{"formula": "PbReO₄Cl", "sg": "Cm", "xc": "r²SCAN+rVV10", "ρ [g/cm^3]": 6.67, "E_compound − E_competing phases [meV per atom]": 44, "cohesive energy of the solid [eV atom⁻¹]": 5.06}
{"formula": "BiSeI", "sg": "Pmmn", "xc": "r²SCAN+rVV10 with independent particles and r²SCAN+rVV10's gap, at long wavelengths", "Δn(ω→0) in the IPA": 1.494, "static refractive index in the independent-particle approximation": 3.73}
{"formula": "Cu₂MoSe₄", "sg": "I-42m", "xc": "r²SCAN+rVV10", "volume per atom [Å3/atom]": 23.2}
{"formula": "Pt₇Al", "sg": "P4/mmm", "xc": "DFT (r2SCAN)", "enthalpy of formation [eV atom⁻¹]": -0.35}
{"formula": "orthorhombic PtSi", "sg": "Pnma", "xc": "PBEsol, harmonic", "lowest Γ-point optical phonon frequency (PBEsol, negative if imaginary) [cm^-1]": -3, "highest zone-centre vibrational frequency in PBEsol neglecting LO–TO splitting [cm^-1]": 408, "PBEsol frequency of the softest cell-doubling mode (negative values denote imaginary modes) [cm^-1]": 35, "maximum phonon frequency (PBEsol) [cm^-1]": 417}
{"formula": "MoMnGaC", "sg": "P63mc", "xc": "DFT (r2SCAN)", "transport spin polarization (negative if minority spins dominate) [%]": -58, "minimum plasma frequency over all directions [eV]": 2.27, "highest Drude plasma frequency along any direction [eV]": 3.26, "ρ × λ [10⁻¹⁶ Ω m²]": 19.6, "resistivity–mean free path product along the most favorable axis [10⁻¹⁶ Ω m²]": 16.8, "ρ_0λ along the worst transport axis [10⁻¹⁶ Ω m²]": 29.2}
{"formula": "Na₂MgNi₃O₈", "sg": "C2/m", "xc": "r²SCAN+U", "ρ [g/cm^3]": 4.08, "E_compound − E_competing phases [meV per atom]": 35}
{"formula": "Ba₂CdCl₆", "sg": "P-62m", "xc": "r²SCAN+rVV10", "volume per atom [Å3/atom]": 25.6}